DFT results

| Crystal | Case | Method | Remark | Result |
|---|---|---|---|---|
| trivalent germanium center back-bonded to three silicon atoms near the SiO2/Si0.75Ge0.25(001) interface (relaxed Si0.75Ge0.25) | 0.5 Å into the Si0.75Ge0.25 from interface 2, total charge 0, reaction: Ge• + HF → Ge-F + H | LC-ωPBE | one path at one site in one model; not checked against measurements | ΔE‡ (forward) 2.23 eV; energy of the transition state relative to the final state 0.77 eV; energy change of the reaction (products minus reactants) 1.46 eV |
| oxygen vacancy near the interface between a HfO2/SiO2 stack and Si0.75Ge0.25(001) strained to the silicon lattice | 2.6 Å into the amorphous SiO2 from interface 1, the upper (001) face of Si0.75Ge0.25 against SiO2, total charge 0, reaction: among the atoms of Si-Si + HF, a step that breaks F-H and forms Hf-O, O-Hf, Si-H and Si-F | r2SCAN meta-GGA | one path at one site in one model; a more direct path may be much lower; the reactants have a lower arrangement; not checked against measurements | ΔE‡ (forward) 0.70 eV |
| near-interface Si dangling bond backed by three Si, HfO2 on Si(001) | 0.6 Å into the Si from interface 1, the upper (001) face of Si against HfO2, total charge -1, reaction: Si-H → H in one of that atom's back bonds | r2SCAN meta-GGA | one path at one site in one model; a carrier stays in the bands, so the reacting atoms have another charge; the same calculation in HSE06 missed its lab check | ΔE‡ (forward) 1.42 eV; energy of the transition state relative to the final state 0.10 eV; energy change of the reaction (products minus reactants) 1.33 eV |
| Si dangling bond back-bonded to two N and one O near the Si4O5N2/Si(001) interface | 1.9 Å into the amorphous Si4O5N2 from interface 1, total charge 0, reaction: Si• + H2S → Si-SH + H | r²SCAN+rVV10 | one path at one site in one model; not checked against measurements | ΔE‡ (forward) 0.59 eV; energy of the transition state relative to the final state 0.04 eV; energy change of the reaction (products minus reactants) 0.55 eV |
| an O vacancy near the interface of amorphous SiO2 on monolayer MoS2 | 2.5 Å into the amorphous SiO2 from interface 1, total charge 0, reaction: Si-Si + NH3 → Si-NH2 + H-Si | HISS | one path at one site in one model; not checked against measurements | ΔE‡ (forward) 1.44 eV; energy of the transition state relative to the final state 2.95 eV; energy change of the reaction (products minus reactants) -1.51 eV |
| oxygen vacancy near the interface of germanium (001) with HfO2 | 0.4 Å into the amorphous HfO2 from interface 1, the upper (001) face of Ge against HfO2, total charge 0, reaction: the O vacancy + H2 → 2 H on its cations | RPBE | one path at one site in one model; the bonds that change differ from those named; not checked against measurements | ΔE‡ (forward) 1.04 eV; energy of the transition state relative to the final state 1.57 eV; energy change of the reaction (products minus reactants) -0.53 eV |
| near-interface Ge dangling bond backed by three Ge, GeO2 on Ge(001) | 1.5 Å into the Ge from interface 2, total charge 0, reaction: Ge• + H2O → Ge-OH + H | r2SCAN meta-GGA | one path at one site in one model; more than one step, with one saddle converged; not checked against measurements | ΔE‡ (forward) 1.64 eV |
| near-interface V_O, monoclinic HfO2(001) on amorphous SiO2 | 0.6 Å into the amorphous SiO2 from interface 1, total charge +2, reaction: H in the O vacancy + H on a nearby anion → the vacancy + H2 | HISS | one path at one site in one model; not checked against measurements | ΔE‡ (forward) 0.56 eV; energy of the transition state relative to the final state 1.34 eV; energy change of the reaction (products minus reactants) -0.78 eV |
| O vacancy near an interface of the HfO2/SiO2/Si(110) stack | 0.5 Å into the amorphous SiO2 from interface 1, the upper (110) face of Si against SiO2, total charge +1, reaction: among the atoms of Si-H-Si, a step that breaks Si-H and forms Si-Si and O-H | HISS | one path at one site in one model; a more direct path may be much lower; more than one step, with one saddle converged; not checked against measurements | ΔE‡ (forward) 1.64 eV |
| Si dangling bond back-bonded to three C atoms near the Al2O3/4H-SiC(0001) interface | 0.8 Å into the 4H-SiC from interface 1, the Si face, (0001), of 4H-SiC against Al2O3, total charge 0, reaction: Si-H → H in one of that atom's back bonds | r2SCAN meta-GGA | one path at one site in one model; the same calculation in HSE06 missed its lab check | ΔE‡ (forward) 3.32 eV; energy of the transition state relative to the final state 0.14 eV; energy change of the reaction (products minus reactants) 3.17 eV |
| threefold-coordinated Si atom with one dangling bond and three O neighbours, near the interface between SiO2 and Si0.5Ge0.5(001) strained to the Si lattice | 3.6 Å into the amorphous SiO2 from interface 2, total charge 0, reaction: Si-H + HF → Si-F + H2 | r2SCAN meta-GGA | one path at one site in one model; the reactants have a lower arrangement; not checked against measurements | ΔE‡ (forward) 1.16 eV; energy change of the reaction (products minus reactants) -1.48 eV |
| ordinary near-interface N atom in the Si3N4/Si(001) system | 0.1 Å into the Si from interface 1, total charge +1, reaction: H in a bond of the channel → H on the interface's N | HSE06 hybrid DFT | one path at one site in one model; not checked against measurements | ΔE‡ (forward) 1.12 eV |